crystal; case; method; remark; energy change of the surface reaction, each species adsorbed on its own [eV]
elementary step H2O* → OH* + H* on O-covered Ru(10-15) with 8.9 preadsorbed O atoms per nm²; supercell area of 1.35 nm²; RPBE//rev-vdW-DF2; "not checked against measurements; the layer rearranges into a higher form than its reference, and a lower one may exist; the search may have missed a lower arrangement of the layer"; 0.61